Computed values

| formula | space group | theory | ρ [g cm⁻³] | energy above the convex hull of competing phases [meV per atom] | crystal binding energy relative to isolated atoms [eV atom⁻¹] |
|---|---|---|---|---|---|
| triclinic LiThGeF7 | P1, no. 1 | r²SCAN | 5.08 | 74 | 5.23 |